DFT results

crystal  system  method  remark  log₁₀ of uptake rate on TiN(100) over Al<sub>2</sub>O<sub>3</sub> (lower limit, 150 °C)  log₁₀ of uptake rate on TiN(100) over Al<sub>2</sub>O<sub>3</sub> (lower limit, 250 °C)  log₁₀ of uptake rate on TiN(100) over Al<sub>2</sub>O<sub>3</sub> (lower limit, 350 °C)  upper limit of log10 of the uptake rate on TiN(100) over that on Al<sub>2</sub>O<sub>3</sub> at 150 °C  upper limit of log10 of the uptake rate on TiN(100) over that on Al<sub>2</sub>O<sub>3</sub> at 250 °C  upper limit of log10 of the uptake rate on TiN(100) over that on Al<sub>2</sub>O<sub>3</sub> at 350 °C
bare (100) face of TiN vs. amorphous Al<sub>2</sub>O<sub>3</sub> with 7.2 OH per nm²  initial uptake of bis(cyclopentadienyl)dihydridomolybdenum after the inhibitor acetic acid (100 Pa; a layer with a one-molecule gap in each cell wherever it stays), precursor at 10 Pa  transition-state theory on r2SCAN+rVV10 (no better than guessing on published processes)  this method missed its lab check on sticking probabilities; first steps on ideal surfaces, not a film's selectivity; one patch of a glass that a learned potential made; the limits are for a further step that takes 1 s or no time; the slab has a lower form; this approach missed its lab check on selectivity; uptake on Al2O3 is rough; uptake on TiN(100) is rough  -13.5  -13.4  -13.4  32.5  1.3  3.2